{"formula": "BaIn₂Se₂S₂", "sg": "Cccm, no. 66", "xc": "r²SCAN and r²SCAN+rVV10", "highest polar longitudinal frequency [cm-1]": 328}
{"formula": "Cd₂ZnSe₂S", "sg": "Cmc2₁, no. 36", "xc": "r²SCAN and r²SCAN+rVV10", "highest polar longitudinal frequency [cm-1]": 322}
{"formula": "CaTiW(PO₄)₃", "sg": "Cc, no. 9", "xc": "r²SCAN+U and HSE06", "highest polar longitudinal frequency [cm-1]": 1261}
{"formula": "La₂HfO₅", "sg": "Pnma, no. 62", "xc": "r2SCAN", "highest polar longitudinal frequency [cm-1]": 755}
{"formula": "silver thioarsenate", "sg": "P4̄3n, no. 218", "xc": "r2SCAN", "remark": "has imaginary modes", "highest polar longitudinal frequency [cm-1]": 401}
{"formula": "ScPSe₂S₂", "sg": "P1̄, no. 2", "xc": "r²SCAN and r²SCAN+rVV10", "highest polar longitudinal frequency [cm-1]": 599}
{"formula": "CoPt₃O₆", "sg": "Cmmm, no. 65", "xc": "r²SCAN+U and PBEsol+U", "highest polar longitudinal frequency [cm-1]": 734}
{"formula": "half-Heusler TmNiSb", "xc": "r2SCAN", "highest polar longitudinal frequency [cm-1]": 197}
{"formula": "ZnWO4", "sg": "P2/c", "xc": "r2SCAN", "highest polar longitudinal frequency [cm-1]": 897}
{"formula": "CoFeF₄", "sg": "P2₁/c, no. 14", "xc": "r²SCAN+U and HSE06", "highest polar longitudinal frequency [cm-1]": 539}
{"formula": "CaTiN₂", "sg": "Pmmn, no. 59", "xc": "r2SCAN", "highest polar longitudinal frequency [cm-1]": 875}
{"formula": "Na₂RuO₃", "sg": "C2/c, no. 15", "xc": "r²SCAN and HSE06", "highest polar longitudinal frequency [cm-1]": 662}
{"formula": "K₃NaSi₄", "sg": "P2₁/c, no. 14", "xc": "r2SCAN", "highest polar longitudinal frequency [cm-1]": 497}
{"formula": "TlV5S8", "sg": "Cm", "xc": "r²SCAN and PBEsol+U", "highest polar longitudinal frequency [cm-1]": 408}
{"formula": "potassium tetraselenoantimonate", "sg": "R3c, no. 161", "xc": "r²SCAN and r²SCAN+rVV10", "highest polar longitudinal frequency [cm-1]": 261}
{"formula": "CeB₂O₄Cl", "sg": "P1̄, no. 2", "xc": "r²SCAN+U and HSE06", "highest polar longitudinal frequency [cm-1]": 1570}